{"compound": "Mo1 P1", "space_group": "P-6m2", "system": "Bi impurity, element-rich limits at μ_i = μ_i(pure element) or where a vacancy formation energy reaches zero, other compounds neglected", "method": "PBEsol on r²SCAN geometries", "remark": "the same calculation in r2SCAN missed its lab check", "activation energy for P-vacancy-mediated diffusion at equilibrium under Mo-rich conditions, referenced to the most stable site [eV]": 4.08, "equilibrium activation energy Q for diffusion via P vacancies in the P-rich limit, measured from its lowest-energy site [eV]": 5.79}